r2SCAN+rVV10 gives Rb2CuS2 (space group Immm, no. 71) a net magnetic moment of 0.00 μB/atom.

HSE06+D3 gives Bi4As2S3 (space group P-3m1, no. 164) a net magnetic moment of 0.00 μB/atom.

r2SCAN+rVV10 predicts that Ag3PtSbTe4 (space group P21) has a net magnetic moment of 0.00 μB/atom.

r2SCAN meta-GGA gives Cr2NiIr3 (space group P-62m, no. 189) a net magnetic moment of 0.00 μB/atom.

r2SCAN meta-GGA gives AlRuO3 (space group Pc, no. 7) a net magnetic moment of 0.00 μB/atom.

r2SCAN meta-GGA predicts that Mn2NbSb (space group I4/mmm) has a net magnetic moment of 1.39 μB/atom.

r2SCAN+rVV10 predicts that SnW2Se6 (space group P312, no. 149) has a net magnetic moment of 0.00 μB/atom.

r2SCAN meta-GGA gives ZnScO (space group P-3, no. 147) a net magnetic moment of 0.00 μB/atom.

r2SCAN meta-GGA predicts that ScNiIr5SnB (space group Imm2, no. 44) has a net magnetic moment of 0.12 μB/atom.

r2SCAN meta-GGA predicts that Ta2N3 (space group Immm, no. 71) has a net magnetic moment of 0.00 μB/atom.

r2SCAN meta-GGA predicts that Mg5Fe3H20 (space group I-4m2, no. 119) has a net magnetic moment of 0.00 μB/atom.

r2SCAN+rVV10 gives SnP2S7 (space group Aea2, no. 41) a net magnetic moment of 0.00 μB/atom.